Computed values

CsAg2AsO4 (I-42m) / r2SCAN shifted to the HSE06 gap / ordinary-ray index of refraction at a wavelength of 589 nm: 1.95 / n_c(589 nm): 1.91
YRhPdAu (Pmmm) / r²SCAN / average Bader charge of Y: 1.73 e / average Bader charge of Rh: -0.56 e / average Bader charge of Pd: -0.48 e / average Bader charge of Au: -0.69 e
Sr4NiRuO8 (Cmmm) / r2SCAN+U / modulus of rigidity: 64.6 GPa / elastic modulus: 166 GPa / Poisson ratio (ν): 0.28 / density: 5.63 g cm⁻³ / bulk modulus −V(∂P/∂V): 127 GPa / elastic anisotropy index Aᵁ: 0.12
PbGaTaO5 (C2/c) / r²SCAN / number of electrons in occupied 4p states per Ga atom: 0.8 / occupied Ga 4p band center relative to the valence band maximum: -4.19 eV / number of electrons in occupied 5d states per Ta atom: 2.3 / occupied Ta 5d band center relative to the valence band maximum: -4.36 eV / number of electrons in occupied 2p states per O atom: 4.9 / occupied O 2p band center relative to the valence band maximum: -2.93 eV
MnSb4Se7 (Cm) / HSE / calculated minimum direct band gap: 0.92 eV / calculated band-gap energy (incl. SOC): 0.76 eV
BaCaAu (Pbca) / r²SCAN / resistivity × MFP, worst axis: 54.5 ×10⁻¹⁶ Ω m²
Pd5Si (Cmcm) / r²SCAN / V/N: 14.6 A^3/atom
Sc4CoNi2Pd (R-3m) / r²SCAN / net magnetization: 0.00 μ_B/atom
C16H11Cl2NOS (P-1) / r2SCAN+rVV10 shifted to the HSE06 gap / refractive index (589 nm, 32° from c): 1.74 / index of refraction at 589 nm along a principal axis tilted 29° from b: 1.95 / RI at 589 nm (vibration direction 32° from a): 2.03
SrCaCu2As2 (P-3m1) / r²SCAN / distance to the convex hull: 0.0 meV atom⁻¹ / atomisation energy per atom: 3.85 eV atom⁻¹ / density: 5.33 g cm⁻³
LaNiRhSi2 (P4/nmm) / r²SCAN / unscreened intraband plasma energy: 3.65 eV / lowest principal unscreened plasma frequency: 2.00 eV / energy of the lowest-lying plasmon: 16.01 eV / total solar absorptance of an opaque surface: 46 % / visible light transmittance of a 10 nm film: 27 % / hyperbolic window width: 0.00 eV
Ca2AlGeP (P21/m) / r²SCAN / modulus of rigidity: 29.3 GPa / elastic modulus: 74.5 GPa / Poisson ratio (ν): 0.27 / density: 2.95 g cm⁻³ / bulk modulus −V(∂P/∂V): 53.7 GPa / elastic anisotropy index Aᵁ: 0.94
Sc3Co2NiSn3 (P-62m) / r²SCAN / DOS at E_F with SOC: 0.46 per eV per atom
TaNbMo2B4 (Amm2) / r²SCAN / Ta-site V_zz: 2.81 ×10²¹ V/m² / tantalum electric field gradient (EFG) asymmetry parameter: 0.93 / Ta NQCC (absolute value): 215 MHz / Ta NQR frequency ν_NQR (highest line): 41.8 MHz / Nb-site V_zz: 0.81 ×10²¹ V/m² / niobium electric field gradient (EFG) asymmetry parameter: 0.04
Cs3UNp2S6 (C2/m) / r2SCAN+rVV10 / V/N: 30.2 A^3/atom
KCaRhH6 (F-43m) / r²SCAN / modulus of rigidity: 21.8 GPa / elastic modulus: 55.2 GPa / Poisson ratio (ν): 0.27 / density: 2.95 g cm⁻³ / bulk modulus −V(∂P/∂V): 39.2 GPa / elastic anisotropy index Aᵁ: 0.11
C16H17ClO6 (C2) / r2SCAN+rVV10 / hole effective mass along b: 17 mₑ
wurtz-stannite Li2CdSiS4 / r²SCAN / bulk elastic modulus: 44 GPa
Lu6FeSb2 (P-62m) / r²SCAN / net magnetization: 0.10 μ_B/atom
Zr6Rh5Cu (Immm) / r²SCAN / resistivity × MFP, worst axis: 11.4 ×10⁻¹⁶ Ω m²
CIF3 (Cmce) / r2SCAN+rVV10 / VB1–VB2 splitting: 0.00 eV
AgF (Pmmn) / r²SCAN / resistivity × MFP, worst axis: 545 ×10⁻¹⁶ Ω m²
RhSnF6 (P-1) / r²SCAN / Curie-Weiss temperature θ_CW: 0.86 K
CaMg2Au2In2 (R-3m) / r²SCAN / Ca-site V_zz: 0.02 ×10²¹ V/m² / Mg-site V_zz: -0.31 ×10²¹ V/m² / magnesium electric field gradient (EFG) asymmetry parameter: 0.00 / Mg NQCC (absolute value): 1.50 MHz / Mg NQR frequency ν_NQR (highest line): 0.451 MHz / In-site V_zz: 24.2 ×10²¹ V/m²